{"formula": "BiCuSF2", "sg": "Cmcm", "case": "(130) surface, ending in S over Bi", "xc": "r2SCAN meta-GGA", "surface relaxation Δz of the outer S atoms (relative to the slab center, outward positive) [Å]": 0.05}
{"formula": "Sr₂GeS₄", "sg": "P2₁/m", "xc": "r2SCAN+rVV10", "closest Ge–S contact distance [Å]": 2.20, "closest Sr–S contact distance [Å]": 2.97}
{"formula": "Ga₂InN₃ (310)", "sg": "Cmc2₁", "case": "InGa₂N₂-terminated, with N beneath, from the bulk band edges", "xc": "r2SCAN meta-GGA", "conduction band minimum below the vacuum level [eV]": 4.3}
{"formula": "ceria (CeO₂)", "sg": "Fm3̄m", "case": "V_O", "xc": "r2SCAN with HSE06 band edges", "remark": "further charges may be stable", "charge-state transition level (+1/+2) referenced to the VBM [eV]": 2.98, "charge-state transition level (+1/+2) under the CBM [eV]": 0.53}